Calculated properties

polar orthorhombic (Pca21) Hf0.5Zr0.5O2 with Pb on 9.38% of the cation sites and compensating vacancies on 4.69% of the O sites, stress-free, one quasi-random Zr15Hf14Pb3O61 cell, single domain, axis 1 the long one and 3 along the polarization as counted from fluorite / LDA (remark: not checked against measurements) / elastic constant C11 336 GPa / elastic constant C22 297 GPa / elastic constant C33 312 GPa / elastic constant C23 95 GPa / elastic constant C13 105 GPa / elastic constant C12 124 GPa